Computed values

According to optB88-vdW, NbZr2Te3SSe2 (Cm) has an atomic volume of 27 Å³/atom.
According to TASK, Fe3InSn2 (No. 191) (remark: not the ground state) has a magnetic moment per atom of 1.2 μB/atom.